We ran LAK on r2SCAN geometries on a Zn atom (bonded to 4 O; 2.42 Å from the defect) at interstitial H (charge -1; as a hydroxyl; nearest metals Zn at 2.4 Å, Ga at 2.4 Å, Zn at 2.5 Å, Zn at 2.7 Å and Zn at 2.7 Å) in amorphous oxide of Ga and Zn in the atomic ratio 1:5 (remark: such values missed their lab check; a learned potential made the glass; metals trap two of the electrons, and in HSE06 such forms are almost never as stable as charge +1; includes a lasting rearrangement of the glass) and found that its ⁶⁷Zn NMR quadrupolar coupling parameter C_Q is 12.0 MHz.
We ran ωB97M-V/SMD//B3LYP-D4 with no outer waters and a literature proton hydration energy on the aqueous acid–base equilibrium [Au(C$_{2}$H$_{4}$NO$_{2}$)(H$_{2}$O)] ⇌ H⁺ + [Au(C$_{2}$H$_{4}$NO$_{2}$)(OH)]⁻ (ligand, in any protonation state: glycinate) (remark: this method missed its lab check; the method's mean absolute error on like measurements is 4.1 log units) and found that its pK_a at 25 °C is 4.6 and its standard reaction Gibbs energy at 25 °C is 26.1 kJ/mol.
When the reaction Ni(dmap)2(g) + 3 Al(CH3)3(g) → NiAl(s) + 2 Al(dmap)(CH3)2(g) + 5 CH3(g) (dmap: 1-dimethylamino-2-propoxide) is calculated with optB88-vdW//rev-vdW-DF2 (remark: this method missed its lab check, putting depositions too far uphill), the electronic energy change of the reaction, ΔE is 3.54 eV, the reaction free energy ΔG(T = 200 °C, p$_{i}$ = 1 bar for each gas) is 1.37 eV, the reaction free energy ΔG(T = 300 °C, p$_{i}$ = 1 bar for each gas) is 1.00 eV and the reaction free energy ΔG(T = 400 °C, p$_{i}$ = 1 bar for each gas) is 0.63 eV.
We ran r2SCAN on HSE06 geometries on a pair made of In substituting for Ga and F substituting for N (In$_\text{Ga}$–F$_\text{N}$) in hexagonal gallium mononitride (charge +1, spin 1/2, about Cs symmetry, nucleus: Ga with 3 N at 1.90 to 1.91 Å and 1 F at 2.10 Å, 3.33 Å from the atom with the most spin, mean of 2 alike) (remark: this charge is never the stable one) and found that its ⁶⁹Ga quadrupole coupling constant is 75.9 MHz and its N↑ − N↓ in the atom's Voronoi cell is 0.041 electrons.
We ran HSE06 on Tc on Ga's site in zinc-blende GaP (in its lowest form at each charge) (remark: not checked against measurements) and found that its algebraically smallest eigenvalue of P$_{ij}$, the elastic dipole tensor, in the -1 charge state with E$_{F}$ at the valence-band edge (positive if the crystal expands) is -3.0 eV, its elastic dipole tensor, middle principal component, q = -1, E$_{F}$ at VBM, positive if the defect expands the lattice is -3.0 eV and its largest principal elastic dipole component, q = -1, Fermi level referenced to and set at the VBM (positive sign for lattice dilation) is 1.8 eV.
We ran rev-vdW-DF2 on the band of the antisymmetric Mo-Cl stretch of Cl bonded to Hf and Mo (mixed with the skeletal bend at Mo bonded to four Cl and two O; one mode per cell) at the reacting site after the step MoCl5 → MoCl4* + Cl* on bare m-HfO$_{2}$($\bar{1}$11) (1.3 nm² surface cell) (remark: the product may have lower forms) and found that its mean length of the bonds involved in the stretch is 2.406 Å.
When a ligand-exchange intermediate for WHF$_{5}$(g) + BH$_{3}$(g) → WH$_{2}$F$_{4}$(g) + BH$_{2}$F(g) (total spin 0, having both the existing and the new bonds) is calculated with ωB97X-D3(BJ), the W–F distance (bond broken in the reaction) is 2.09 Å, the W-F MBO (bond broken on reaction) is 0.44, the B–H distance (bond broken in the reaction) is 1.39 Å, the B-H MBO (bond broken on reaction) is 0.38, the r_W–H (bond formed during the reaction) is 1.82 Å and the Mayer bond order of the W–H bond formed in the reaction is 0.53.
When a Ga atom (bonded to 4 O; 3.85 Å from the defect) at interstitial H (charge -1; as H on metal; nearest metals In at 1.8 Å, In at 1.9 Å, In at 2.7 Å, In at 3.0 Å and Zn at 3.2 Å) in a-In–Ga–Zn–O with cation ratio In:Ga:Zn = 3:2:1 is calculated with r2SCAN (remark: not checked against measurements; a learned potential made the glass; usually not the lowest form at this charge; without the cell's charged background, about 0.2 eV higher per unit of positive charge; with the core hole its sign may differ), the Ga 1s BE shift (initial state only) vs. mean Ga BE of the defect-free film is 0.21 eV and the Ga 1s binding energy shift without final-state effects, relative to the same atom in the absence of the defect is -0.12 eV.